DFT results

Formula; Symmetry; Case; Theory; Lowest q = 0 optical phonon frequency ν_opt (minus sign if imaginary) [cm-1]
CsSnI2Br perovskite; P4/mmm; -; PET-MAD-S 1.6 (machine-learned potential); 10.88
MoAl; Cmmm; +1.5% uniaxial deformation along [100]; PBEsol; 90.92